First-principles data

crystal	symmetry	system	method	remark	formation enthalpy [eV]
Mg$_5$Zn	P4/mmm	neutral H interstitial (H$_\text{i}$), Zn-rich case, periodic cell with 54 atoms	DFT (LDA)	doubtful: it includes the strain energy of another functional's geometry	-0.20